Computed values

* perovskite BaTiO3 with 1 Al and 1 Nb both substituting for Ti per 8 formula units, lowest arrangement found, stress-free, space group Cm: r2SCAN+rVV10 (remark: not checked against measurements) average bond length at the Ba sites 2.824 Å, shortest nearest-neighbour bond length at Ba sites 2.750 Å, effective CN of Ba atoms 11.9, max. Ba displacement from ideal site 0.10 Å, average bond length at the Ti sites 1.963 Å, shortest nearest-neighbour bond length at Ti sites 1.857 Å